Relaxed structures from a DFT study of the reaction O-AlH2(NMe3)* + H2O → O-AlH(OH)(NMe3)* + H2 (co-reactant's ligand exchange; following O-H* + AlH3(NMe3) → O-AlH2(NMe3)* + H2; the grafted Al is bonded to one O of the surface) on α-cristobalite SiO2(101) with 4.9 single silanols per nm²

They can include metastable forms, forms that only their symmetry keeps from distorting, and reference structures, such as a clean host or a free molecule. Many lattices were held, and may come from another functional. Learned potentials proposed many of the starting structures, and made any amorphous part.

A slab (1 Al, 3 C, 26 H, 1 N, 65 O and 32 Si atoms), relaxed in r2SCAN+rVV10 with the first 40 atoms held:
128
Lattice="12.8567 0 0 -2.0524 12.6918 0 0 0 25" pbc="T T F"
H 7.08 2.814 6
H 3.353 5.987 6
H -0.375 9.16 6
H 8.755 12.333 6
H 1.73 0.184 6.474
H 10.859 3.357 6.474
H 7.132 6.53 6.474
H 3.405 9.703 6.474
O 5.86 1.102 7.332
O 2.133 4.275 7.332
O 11.262 7.448 7.332
O 7.535 10.621 7.332
Si 6.589 2.542 7.355
Si 2.862 5.715 7.355
Si -0.866 8.888 7.355
Si 8.264 12.061 7.355
Si 2.254 0.295 7.843
O 9.267 0.518 7.774
Si 11.383 3.467 7.843
O 5.539 3.691 7.774
Si 7.656 6.64 7.843
O 1.812 6.864 7.774
Si 3.929 9.813 7.843
O 10.941 10.037 7.774
O 0 2.816 7.898
O 9.129 5.989 7.898
O 5.402 9.162 7.898
O 1.675 12.335 7.898
Si 5.232 0.017 8.345
O 2.383 1.84 8.29
Si 1.505 3.19 8.345
O 11.512 5.013 8.29
Si 10.634 6.363 8.345
O 7.785 8.186 8.29
Si 6.907 9.536 8.345
O 4.058 11.358 8.29
O 7.806 2.577 8.414
O 4.078 5.75 8.414
O 0.351 8.923 8.414
O 9.481 12.096 8.414
Si 1.645 8.064 8.845
Si 10.779 11.239 8.844
Si 9.11 1.72 8.851
O 10.409 2.679 8.865
Si 5.378 4.892 8.857
O 6.681 5.848 8.865
O 2.955 9.013 8.87
O -0.772 12.19 8.868
O 5.254 0.652 9.831
O 1.553 3.846 9.814
O 10.663 7.007 9.824
O 6.924 10.141 9.847
O 1.388 7.464 10.321
O 10.546 10.66 10.331
O 8.964 1.135 10.352
O 5.192 4.329 10.362
O 0.185 2.097 11.198
O 9.255 5.312 11.237
O 1.867 11.602 11.246
Si 4.639 0.358 11.296
Si 0.921 3.54 11.258
Si 10.031 6.732 11.279
O 5.54 8.462 11.32
Si 6.331 9.874 11.325
O -0.143 4.7 11.624
O 3.598 1.527 11.693
O 9.013 7.923 11.662
O 5.318 11.073 11.717
Si 1.946 7.611 11.828
Si -1.718 10.822 11.825
Si 9.486 1.345 11.872
Si 5.697 4.489 11.895
O 3.419 6.958 11.92
O -0.256 10.152 11.912
O 10.962 0.735 12.119
O 7.18 3.878 12.08
O -1.568 12.376 12.249
Si 12.521 1.074 12.348
O 9.581 2.908 12.259
O 5.801 6.043 12.339
O 2.111 9.158 12.26
Si 1.264 10.545 12.327
O 5.837 0.404 12.388
O 2.086 3.571 12.372
Si 8.716 4.27 12.362
O 11.213 6.731 12.384
Si 4.911 7.389 12.366
O 7.518 9.899 12.426
O 8.453 0.554 12.832
Si 3.383 2.697 12.803
O 4.682 3.664 12.846
Si -0.347 5.844 12.752
O 0.943 6.82 12.826
Si 8.86 9.066 12.803
O 10.129 10.068 12.838
Si 5.111 12.273 12.782
O -0.079 1.761 13.81
O 8.866 4.941 13.837
O 1.344 11.163 13.782
O 4.969 7.994 13.875
H 0.857 1.826 14.07
O 2.976 2.096 14.246
H 9.769 5.045 14.167
O -0.687 5.148 14.186
H 4.264 8.59 14.151
H -0.375 4.243 14.309
O 8.765 8.432 14.29
O 4.801 11.703 14.282
H 8.254 7.622 14.391
H 5.464 11.14 14.692
H 3.568 1.472 14.751
H -0.855 12.192 14.872
H -0.58 9.813 15.025
Al 1.975 11.376 15.362
H 5.332 0.597 15.647
O 4.4 0.363 15.677
C -0.695 12.269 15.948
H 2.868 10.215 15.985
C -0.35 9.884 16.089
H 1.783 0.554 16.183
H 0.361 9.1 16.358
N 0.249 11.21 16.375
H -1.653 12.149 16.467
H -1.273 9.758 16.664
C 0.514 11.332 17.823
H 0.961 12.307 18.024
H 1.208 10.548 18.129
H -0.42 11.232 18.388

A slab (1 Al, 3 C, 26 H, 1 N, 65 O and 32 Si atoms), relaxed in r2SCAN+rVV10 with the first 40 atoms held:
128
Lattice="12.8567 0 0 -2.0524 12.6918 0 0 0 25" pbc="T T F"
H 7.08 2.814 6
H 3.353 5.987 6
H -0.375 9.16 6
H 8.755 12.333 6
H 1.73 0.184 6.474
H 10.859 3.357 6.474
H 7.132 6.53 6.474
H 3.405 9.703 6.474
O 5.86 1.102 7.332
O 2.133 4.275 7.332
O 11.262 7.448 7.332
O 7.535 10.621 7.332
Si 6.589 2.542 7.355
Si 2.862 5.715 7.355
Si -0.866 8.888 7.355
Si 8.264 12.061 7.355
Si 2.254 0.295 7.843
O 9.267 0.518 7.774
Si 11.383 3.467 7.843
O 5.539 3.691 7.774
Si 7.656 6.64 7.843
O 1.812 6.864 7.774
Si 3.929 9.813 7.843
O 10.941 10.037 7.774
O 0 2.816 7.898
O 9.129 5.989 7.898
O 5.402 9.162 7.898
O 1.675 12.335 7.898
Si 5.232 0.017 8.345
O 2.383 1.84 8.29
Si 1.505 3.19 8.345
O 11.512 5.013 8.29
Si 10.634 6.363 8.345
O 7.785 8.186 8.29
Si 6.907 9.536 8.345
O 4.058 11.358 8.29
O 7.806 2.577 8.414
O 4.078 5.75 8.414
O 0.351 8.923 8.414
O 9.481 12.096 8.414
Si 1.645 8.063 8.844
Si 10.779 11.24 8.843
Si 9.108 1.719 8.854
O 10.409 2.677 8.864
Si 5.378 4.895 8.86
O 6.684 5.845 8.864
O 2.953 9.014 8.87
O -0.772 12.191 8.868
O 5.27 0.64 9.835
O 1.549 3.833 9.823
O 10.662 7.003 9.826
O 6.94 10.143 9.842
O 1.379 7.452 10.313
O 10.55 10.664 10.332
O 8.943 1.142 10.354
O 5.185 4.366 10.378
O 0.148 2.098 11.203
O 9.248 5.309 11.243
Si 4.653 0.365 11.3
Si 0.895 3.533 11.258
Si 10.019 6.732 11.277
O 5.539 8.453 11.288
Si 6.318 9.872 11.307
O 1.83 11.634 11.268
O -0.163 4.699 11.616
O 9.001 7.925 11.65
O 3.621 1.56 11.655
O 5.3 11.076 11.664
Si 1.93 7.616 11.82
Si -1.743 10.839 11.834
Si 9.436 1.342 11.887
Si 5.672 4.545 11.918
O 3.401 6.97 11.93
O -0.277 10.186 11.962
O 10.918 0.739 12.122
O 7.149 3.926 12.111
O 2.075 9.168 12.23
O 9.532 2.905 12.279
Si 1.258 10.564 12.345
O -1.607 12.392 12.264
O 5.824 0.389 12.414
Si 12.471 1.083 12.356
O 2.051 3.557 12.389
Si 8.695 4.283 12.377
O 5.765 6.088 12.395
O 11.2 6.739 12.386
Si 4.879 7.447 12.384
O 7.491 9.888 12.426
Si -0.361 5.843 12.742
O 8.407 0.545 12.838
Si 3.379 2.711 12.766
O 0.929 6.818 12.816
Si 8.835 9.063 12.796
O 10.101 10.072 12.834
Si 5.093 12.222 12.794
O 4.644 3.709 12.852
O -0.14 1.778 13.815
O 8.868 4.969 13.845
O 4.897 8.185 13.823
O 1.397 11.146 13.824
H 0.784 1.78 14.112
H -0.462 8.991 14.126
O 3.001 2.037 14.205
H 9.774 5.045 14.174
O -0.69 5.153 14.183
H -0.407 4.237 14.296
O 8.765 8.41 14.278
H 4.065 8.467 14.272
H 5.1 10.625 14.343
O 4.852 11.552 14.252
H 8.276 7.585 14.366
H 3.528 1.284 14.497
H -1.042 11.227 14.855
H 0.406 7.896 15.23
C -0.356 8.672 15.163
O 2.895 9.193 15.384
Al 1.826 10.583 15.4
H -1.324 8.284 15.503
C -0.973 10.897 15.891
N 0.05 9.829 15.999
H 3.381 9.017 16.193
H 10.908 10.517 16.213
H -0.679 11.74 16.519
H 2.089 11.713 16.485
C 0.157 9.393 17.407
H 0.898 8.594 17.479
H -0.81 9.017 17.758
H 0.468 10.236 18.026

A slab (1 Al, 3 C, 26 H, 1 N, 65 O and 32 Si atoms), relaxed in r2SCAN+rVV10 with the first 40 atoms held:
128
Lattice="12.8567 0 0 -2.0524 12.6918 0 0 0 25" pbc="T T F"
H 7.08 2.814 6
H 3.353 5.987 6
H -0.375 9.16 6
H 8.755 12.333 6
H 1.73 0.184 6.474
H 10.859 3.357 6.474
H 7.132 6.53 6.474
H 3.405 9.703 6.474
O 5.86 1.102 7.332
O 2.133 4.275 7.332
O 11.262 7.448 7.332
O 7.535 10.621 7.332
Si 6.589 2.542 7.355
Si 2.862 5.715 7.355
Si -0.866 8.888 7.355
Si 8.264 12.061 7.355
Si 2.254 0.295 7.843
O 9.267 0.518 7.774
Si 11.383 3.467 7.843
O 5.539 3.691 7.774
Si 7.656 6.64 7.843
O 1.812 6.864 7.774
Si 3.929 9.813 7.843
O 10.941 10.037 7.774
O 0 2.816 7.898
O 9.129 5.989 7.898
O 5.402 9.162 7.898
O 1.675 12.335 7.898
Si 5.232 0.017 8.345
O 2.383 1.84 8.29
Si 1.505 3.19 8.345
O 11.512 5.013 8.29
Si 10.634 6.363 8.345
O 7.785 8.186 8.29
Si 6.907 9.536 8.345
O 4.058 11.358 8.29
O 7.806 2.577 8.414
O 4.078 5.75 8.414
O 0.351 8.923 8.414
O 9.481 12.096 8.414
Si 1.645 8.062 8.84
Si 10.778 11.24 8.842
Si 9.108 1.719 8.855
O 10.408 2.677 8.864
Si 5.378 4.895 8.86
O 6.685 5.845 8.864
O 2.952 9.014 8.87
O -0.773 12.191 8.867
O 5.272 0.634 9.838
O 1.549 3.836 9.823
O 10.655 7.006 9.827
O 6.949 10.153 9.835
O 1.393 7.421 10.302
O 10.544 10.663 10.33
O 8.946 1.14 10.354
O 5.185 4.372 10.379
O 0.117 2.158 11.23
Si 4.644 0.406 11.306
Si 0.896 3.576 11.267
O 9.253 5.344 11.283
Si 10.021 6.768 11.288
O 5.524 8.491 11.284
Si 6.307 9.906 11.294
O 1.762 11.714 11.311
O 3.651 1.642 11.629
O -0.123 4.779 11.62
O 5.298 11.124 11.618
O 9.009 7.969 11.656
Si 1.948 7.659 11.795
Si -1.751 10.862 11.83
Si 9.433 1.352 11.887
Si 5.681 4.574 11.914
O 3.407 7.002 11.966
O -0.296 10.189 11.97
O 10.914 0.749 12.132
O 7.151 3.94 12.108
O 2.094 9.228 12.106
O -1.599 12.423 12.224
O 9.533 2.92 12.262
Si 1.237 10.584 12.347
O 5.81 0.405 12.428
Si 12.467 1.105 12.361
O 2.051 3.594 12.4
Si 8.695 4.294 12.392
O 5.787 6.123 12.363
O 11.212 6.792 12.39
Si 4.897 7.48 12.39
O 7.47 9.922 12.424
Si -0.338 5.916 12.749
O 8.396 0.564 12.837
Si 3.39 2.761 12.765
O 0.938 6.92 12.841
Si 8.821 9.11 12.797
O 10.081 10.123 12.84
Si 5.086 12.235 12.782
O 4.642 3.773 12.868
O -0.136 1.765 13.834
O 4.941 8.216 13.829
O 8.848 4.941 13.876
O 1.377 11.059 13.863
H 0.79 1.768 14.123
O 3.021 2.056 14.191
H 9.746 5.063 14.207
O -0.641 5.23 14.196
H -0.676 8.981 14.182
O 4.85 11.518 14.215
H -0.353 4.317 14.316
H 4.103 8.354 14.342
O 8.745 8.474 14.287
H 5.226 10.636 14.324
H 8.112 7.763 14.431
H 3.579 1.327 14.482
H 2.064 7.965 14.751
H -0.992 11.303 14.919
O 2.582 8.687 15.122
C -0.676 8.708 15.238
Al 1.806 10.245 15.34
H -0.125 7.777 15.379
H 11.142 8.563 15.557
N -0.037 9.785 16.034
C -0.882 11.003 15.96
H 10.987 10.799 16.388
H 2.399 11.162 16.481
H -0.399 11.808 16.518
C 0.073 9.35 17.444
H 0.719 8.472 17.498
H -0.918 9.101 17.839
H 0.514 10.154 18.034

A slab (1 Al, 3 C, 26 H, 1 N, 65 O and 32 Si atoms), relaxed in r2SCAN+rVV10 with the first 40 atoms held:
128
Lattice="12.8567 0 0 -2.0524 12.6918 0 0 0 25" pbc="T T F"
H 7.08 2.814 6
H 3.353 5.987 6
H -0.375 9.16 6
H 8.755 12.333 6
H 1.73 0.184 6.474
H 10.859 3.357 6.474
H 7.132 6.53 6.474
H 3.405 9.703 6.474
O 5.86 1.102 7.332
O 2.133 4.275 7.332
O 11.262 7.448 7.332
O 7.535 10.621 7.332
Si 6.589 2.542 7.355
Si 2.862 5.715 7.355
Si -0.866 8.888 7.355
Si 8.264 12.061 7.355
Si 2.254 0.294 7.843
O 9.266 0.518 7.774
Si 11.383 3.467 7.843
O 5.539 3.691 7.774
Si 7.656 6.64 7.843
O 1.812 6.864 7.774
Si 3.929 9.813 7.843
O 10.942 10.037 7.774
O 0 2.816 7.898
O 9.129 5.989 7.898
O 5.402 9.162 7.898
O 1.675 12.335 7.898
Si 5.232 0.017 8.345
O 2.383 1.84 8.29
Si 1.505 3.19 8.345
O 11.512 5.013 8.29
Si 10.634 6.363 8.345
O 7.785 8.186 8.29
Si 6.907 9.536 8.345
O 4.058 11.358 8.29
O 7.806 2.577 8.414
O 4.078 5.75 8.414
O 0.351 8.923 8.414
O 9.48 12.096 8.414
Si 1.646 8.064 8.845
Si 10.778 11.239 8.844
Si 9.11 1.72 8.852
O 10.409 2.678 8.865
Si 5.378 4.893 8.857
O 6.681 5.849 8.867
O 2.955 9.014 8.87
O -0.772 12.191 8.868
O 5.256 0.653 9.831
O 1.552 3.848 9.814
O 10.66 7.009 9.824
O 6.926 10.143 9.846
O 1.394 7.462 10.321
O 10.547 10.659 10.331
O 8.966 1.13 10.351
O 5.191 4.329 10.361
O 0.184 2.103 11.202
O 9.255 5.321 11.247
O 1.865 11.609 11.247
Si 4.64 0.364 11.296
Si 0.921 3.546 11.26
Si 10.033 6.74 11.282
O 5.54 8.47 11.326
Si 6.333 9.882 11.324
O -0.138 4.707 11.628
O 3.601 1.534 11.691
O 9.016 7.932 11.667
O 5.321 11.083 11.711
Si 1.955 7.615 11.826
Si -1.713 10.824 11.824
Si 9.491 1.347 11.87
Si 5.701 4.49 11.892
O 3.426 6.961 11.923
O -0.251 10.152 11.913
O 10.965 0.734 12.121
O 7.183 3.875 12.073
O 9.587 2.911 12.249
O -1.562 12.379 12.242
Si 12.524 1.075 12.349
O 5.81 6.045 12.334
O 2.121 9.164 12.251
Si 1.269 10.547 12.326
O 5.837 0.408 12.39
O 2.089 3.577 12.371
Si 8.718 4.269 12.363
O 11.218 6.742 12.382
Si 4.92 7.39 12.368
O 7.521 9.91 12.425
O 8.456 0.561 12.833
Si 3.386 2.703 12.802
O 4.685 3.67 12.846
Si -0.342 5.855 12.753
O 0.95 6.829 12.826
Si 8.861 9.078 12.806
O 10.135 10.074 12.841
Si 5.115 12.28 12.779
O -0.075 1.754 13.813
O 8.859 4.924 13.844
O 1.353 11.159 13.784
O 4.985 7.981 13.883
H 0.861 1.823 14.07
H 4.313 8.617 14.148
O 2.981 2.103 14.245
H 9.759 5.051 14.173
O -0.685 5.168 14.19
H -0.356 4.272 14.328
O 8.763 8.455 14.298
O 4.806 11.705 14.278
H 8.186 7.693 14.419
H 3.579 1.482 14.747
H 5.493 11.187 14.707
H -0.858 12.176 14.868
H -0.568 9.813 15.071
Al 1.992 11.388 15.359
H 5.354 0.608 15.609
O 4.423 0.376 15.662
C -0.679 12.287 15.938
H 2.881 10.231 15.995
H 1.802 0.578 16.135
C -0.324 9.906 16.13
H 0.395 9.132 16.405
N 0.271 11.241 16.381
H -1.628 12.184 16.476
H -1.238 9.786 16.721
C 0.551 11.398 17.823
H 0.997 12.379 17.992
H 1.254 10.625 18.137
H -0.375 11.307 18.402

A slab (1 Al, 3 C, 26 H, 1 N, 65 O and 32 Si atoms), relaxed in r2SCAN+rVV10 with the first 40 atoms held:
128
Lattice="12.8567 0 0 -2.0524 12.6918 0 0 0 25" pbc="T T F"
H 7.08 2.814 6
H 3.353 5.987 6
H -0.375 9.16 6
H 8.755 12.333 6
H 1.73 0.184 6.474
H 10.859 3.357 6.474
H 7.132 6.53 6.474
H 3.405 9.703 6.474
O 5.86 1.102 7.332
O 2.133 4.275 7.332
O 11.262 7.448 7.332
O 7.535 10.621 7.332
Si 6.589 2.542 7.355
Si 2.862 5.715 7.355
Si -0.866 8.888 7.355
Si 8.264 12.061 7.355
Si 2.254 0.295 7.843
O 9.267 0.518 7.774
Si 11.383 3.467 7.843
O 5.539 3.691 7.774
Si 7.656 6.64 7.843
O 1.812 6.864 7.774
Si 3.929 9.813 7.843
O 10.941 10.037 7.774
O 0 2.816 7.898
O 9.129 5.989 7.898
O 5.402 9.162 7.898
O 1.675 12.335 7.898
Si 5.232 0.017 8.345
O 2.383 1.84 8.29
Si 1.505 3.19 8.345
O 11.512 5.013 8.29
Si 10.634 6.363 8.345
O 7.785 8.186 8.29
Si 6.907 9.536 8.345
O 4.058 11.358 8.29
O 7.806 2.577 8.414
O 4.078 5.75 8.414
O 0.351 8.923 8.414
O 9.481 12.096 8.414
Si 1.647 8.066 8.847
Si 10.773 11.238 8.845
Si 9.11 1.721 8.851
O 10.409 2.68 8.862
Si 5.378 4.893 8.855
O 6.681 5.848 8.866
O 2.956 9.014 8.87
O -0.773 12.185 8.869
O 5.277 0.632 9.843
O 1.544 3.827 9.825
O 10.692 7.01 9.819
O 6.916 10.143 9.845
O 1.411 7.479 10.335
O 10.49 10.657 10.324
O 8.956 1.152 10.351
O 5.188 4.327 10.358
O 0.178 2.067 11.217
O 9.245 5.302 11.179
O 1.822 11.596 11.203
Si 4.651 0.325 11.302
Si 0.912 3.51 11.268
Si 10.026 6.717 11.25
O 5.53 8.483 11.337
Si 6.314 9.905 11.324
O -0.148 4.673 11.639
O 8.996 7.901 11.61
O 3.615 1.514 11.678
O 5.318 11.107 11.711
Si 11.079 10.793 11.82
Si 9.453 1.363 11.879
Si 5.688 4.499 11.891
Si 1.926 7.643 11.856
O -0.311 10.128 11.855
O 3.4 7.009 12.008
O 10.924 0.737 12.122
O 7.175 3.906 12.09
O 9.581 2.93 12.266
Si 8.717 4.289 12.335
O 5.776 6.055 12.328
O 2.037 9.188 12.31
Si 1.186 10.577 12.295
O -1.631 12.338 12.27
Si 12.483 1.051 12.363
O 2.082 3.544 12.382
O 11.185 6.706 12.382
Si 4.911 7.418 12.388
O 7.51 9.897 12.417
O 5.787 0.316 12.452
Si -0.364 5.829 12.749
O 8.393 0.621 12.823
Si 3.394 2.68 12.778
O 4.674 3.667 12.839
O 0.912 6.822 12.824
Si 8.815 9.015 12.774
O 10.105 9.996 12.842
Si 5.12 12.25 12.859
O 1.184 11.265 13.729
O -0.119 1.739 13.823
O 8.913 5.029 13.783
O 4.885 8.052 13.892
H 0.804 1.734 14.122
O 2.998 2.065 14.234
H 9.805 4.968 14.154
O -0.699 5.153 14.196
H 8.648 7.318 14.202
O 8.582 8.282 14.206
H -0.375 4.254 14.334
H 5.716 8.374 14.263
H -0.211 8.939 14.383
O 5.108 11.678 14.35
H 3.533 1.363 14.626
H 4.43 11.066 14.726
H 3.448 9.286 14.864
H -1.172 10.996 15.102
Al 1.805 11.024 15.318
H 1.049 8.134 15.351
C 0.118 8.701 15.396
O 3.24 10.061 15.399
H -0.652 8.094 15.885
C -0.912 10.76 16.134
N 0.334 9.957 16.153
H 1.865 12.371 16.163
H 11.127 10.194 16.591
H -0.752 11.687 16.688
H 1.625 9.049 17.546
C 0.707 9.638 17.549
H -0.096 9.071 18.033
H 0.879 10.566 18.097
